Computed values

| Formula | System | Theory | Specific surface energy [J/m^2] |
|---|---|---|---|
| rock-salt KF | (001) face, 10.8 Å film | PBE | 0.18 |